Computed values

compound	system	theory	remark	result
amorphous InGaZnO4 of low density (5.24 g/cm³)	O atom (neighbours Ga at 1.81 Å (which has 4 O), Ga at 1.89 Å (4 O), In at 2.19 Å (6 O); 2.63 Å from the defect) at an O vacancy (charge +1; the missing O was bonded to 2 Ga and 1 Zn; nearest metals Ga at 1.8 Å, Ga at 1.8 Å, Zn at 2.2 Å, Ga at 3.2 Å and In at 3.4 Å)	LAK on r2SCAN geometries	a learned potential made the glass; this form is never the stable one in HSE06	net s spin on the atom (in its PAW sphere) 0.006 electrons; net p spin on the atom (in its PAW sphere) 0.054 electrons
product-side complex on the gas-phase silylation pathway from Pt(CH2CHCH2)2 + Si2H6 to Pt(CH2CHCH2)(SiH3) + SiH3CH2CHCH2	singlet	PBE0-D3(BJ)//ωB97X-D3(BJ)	not checked against measurements	enthalpy at 298 K relative to the separated reactants -111.7 kJ/mol
SiF4 adsorbed on OH-terminated amorphous Al2O3 (7.2 OH nm⁻²)	coverage 0.90 per nm², intact	HSE06-D3//r2SCAN+rVV10	not checked against measurements; one small patch, and a learned potential made the glass; the surface is metastable, as it has a lower form; a bond of the surface opens	adsorption energy (negative if bound) -1.13 eV
Cl/Al(100) with 3.1 Cl atoms nm⁻² adsorbed on the originally clean surface	1.27 nm² cell	rev-vdW-DF2//r2SCAN+rVV10	a rebuilt layer, which a real surface needn't reach; r2SCAN+rVV10 missed its lab check on level shifts	work function 5.24 eV; change in work function from the unmodified surface 0.80 eV
two CsCl-type RuAl(110) electrodes joined by 3.2 C atoms per nm²	listed from the bottom up, close-packed rows parallel	r2SCAN + Landauer transport	this method missed its lab check on sharp joins of pure metals; an idealized interface; it has moments that may be an artifact; a lower structure may exist	specific resistance 0.478 fΩ m²; mean electron reflection probability 39.4 %; Landauer conductance per area 0.8233 ×10¹⁵ S/m²
P6_3mc GaN with a substitutional S_N concentration of 6.1×10²⁰ cm⁻³ (1.39% of N sites)	periodic array of neutral dopants, at the undoped r2SCAN lattice	r²SCAN	not checked against measurements	mean linear lattice strain if the cell were freed 0.360 %; lattice strain along c if the cell were freed 0.435 %; lattice strain perpendicular to c if the cell were freed 0.322 %; linear lattice strain per dopant density 5.89 Å³; theoretical change in the band gap from the dopants' lattice strain alone -0.076 eV
amorphous Ta2O5 surface with an OH density of 4.7 nm⁻²	reaction O-H* + Ru(EtCp)2 → O-Ru(EtCp)* + EtCpH (Ru(EtCp)2 = bis(ethylcyclopentadienyl)ruthenium) at a full inhibitor layer of (dimethylamino)trimethylsilane (bound by SiMe3(NMe2) + H* → SiC3H9* + C2H7N; 3.9 per nm²), 1.27 nm² cell	rev-vdW-DF2//r2SCAN+rVV10	not checked against measurements; crowded by its periodic images; from a constrained structure, not a true saddle; one patch of a glass that a learned potential made; the slab has a lower form	activation barrier (from the adsorbed state) 6.88 eV
gas-phase ligand exchange Cu(acac)2 + AlH(CH3)2 → CuH(acac) + Al(acac)(CH3)2	acac: acetylacetonate	ωB97M-V//ωB97X-D3(BJ)	not checked against measurements	transition-state enthalpy at 298 K (relative to the separated reactants, doublet path, step 2 of 2) -112.6 kJ/mol
Co at a (10-12)[1-210] STGB in hcp Ru	substituting for Ru, 1.46 solute atoms per nm²	r2SCAN + Landauer transport	this method missed its lab check on pure metals' clean boundaries; what a magnetic solute adds depends strongly on the functional; the functionals differ on the solute's moment; may not be converged	specific resistance of one spin channel alone (spin up) 1.04 fΩ m²; specific resistance of one spin channel alone (spin down) 1.06 fΩ m²
isolated slab with 8 metal-atom layers built from bulk ferroelectric Pca21 ZrO2 in the (011) orientation	polar axis c, with 1 × (NH2⁻ added on the positive face and H⁺ added on the negative face) per 38 Å² cell	HSE06 on r2SCAN+rVV10 geometries	this method missed its lab check; sensitive to the arrangement of H; the k-mesh can miss a band edge	ionisation energy (from the bulk band edge, polarization's positive face) 7.78 eV; ionisation energy (from the bulk band edge, polarization's negative face) 6.78 eV
substitutional N on the O site in amorphous In-Ga-O (In:Ga = 2:1)	at an O site originally bonded to Ga at 1.90 Å, In at 2.03 Å, In at 2.18 Å	HISS	a learned potential made the glass; not checked against measurements, and a related check on crystals missed; one site in one model	transition level below conduction band (+1/-1) 0.50 eV; transition level above valence band (+1/-1) 2.87 eV
rutile germanium(IV) oxide	Ge-site Ti (Ti_Ge)	DD-RSH-CAM	not converged with the cell's size; less sure for a partly filled d or f shell; the host's gap may be too wide; this method missed its lab check	transition level above valence band (+1/0) 0.95 eV; transition level below conduction band (+1/0) 4.29 eV
CH3CHCHC(CH3)O(ads) on Al3Sc(111) with Al/Sc termination	-	r2SCAN+rVV10//rev-vdW-DF2	the same calculation in rev-vdW-DF2 missed its lab check on binding energies	harmonic free energy of adsorption at 10 Pa (200 °C) -0.94 eV; harmonic free energy of adsorption at 10 Pa (300 °C) -0.64 eV; harmonic free energy of adsorption at 10 Pa (400 °C) -0.35 eV
bare hexagonal La2O3(0001)	reaction La* + CH3OH(g) → La(OCH3)* + H* (on O) at a top La atom (originally bonded to 6 O), 1.20 nm² cell	HSE06-D3(BJ)//r2SCAN+rVV10	not checked against measurements	reaction energy of the ligand's uptake -1.11 eV
formation of RuH(C6H6)(OH) from Ru(C6H6) and H2O by gas-phase oxidative addition	-	CCSD(T)//ωB97X-D3(BJ) (ωB97X-V for some structures)	the same calculation in ωB97M-V missed its lab check on transition metals' reaction enthalpies	reaction enthalpy at 298 K -165.4 kJ/mol
gas-phase dissociative ionization e⁻ + As(OMe)3 → As(OMe)2⁺ + OCH3 + 2 e⁻	-	ωB97M-V//ωB97X-D3(BJ)	not checked against measurements	thermochemical threshold energy at 0 K 10.19 eV